Simulation summary

crystal, method, remark, excess energy of Nb on a substitutional site over the most favorable Nb configuration there [eV], energy of the Nb_Mo–v_Mo pair above the most favourable Nb configuration there [eV], "relative energy of the Nb interstitial or interstitialcy, referenced to the most stable Nb state there [eV]"
Nb diffusion along the Σ7 (321)[-111] symmetric tilt grain boundary in bcc Mo, r2SCAN, this method missed its lab check, 0.00, 1.45, 1.69